PmSmMgSiO₆ (P2₁) / DFT-r2SCAN / density: 6.92 g/cm³ / energy above competing phases: 48 meV/atom